Calculated properties

We ran transition-state theory on HSE06-D3(BJ)//r²SCAN+rVV10 on tetrakis(tert-butoxo)hafnium adsorbed on a full inhibitor layer of bis(dimethylamino)dimethylsilane (bound by SiMe2(NMe2)2 + H* → SiC4H12N* + C2H7N; 2.1 per nm²) on amorphous SiO2 with 4.1 OH per nm² (1.45 nm² cell) (remark: not checked against measurements; crowded by its periodic images; one patch of a glass that a learned potential made; the slab has a lower form; with estimated vibrations) and found that its Arrhenius activation energy of molecular desorption (250 °C) is 0.88 eV, its log10 of the rate constant of molecular desorption in s⁻¹ (150 °C) is 10.3 and its log10 of the rate constant of molecular desorption in s⁻¹ (250 °C) is 12.3.